Computed values

Crystal & Space group & Theory & Remark & Top optical phonon [cm-1] \\
\hline
ZrAu$_2$Ga & Fm-3m & SevenNet-0 (machine-learned potential) & without LO-TO splitting & 121 \\
BaScAs & P4/nmm & PBEsol & without LO-TO splitting & 278 \\
PtPd$_2$Ag$_6$ & C2/m & EAM (force field) & without LO-TO splitting & 189 \\
LiBa$_2$CuP$_2$ & P-6m2 & PBEsol & without LO-TO splitting & 422 \\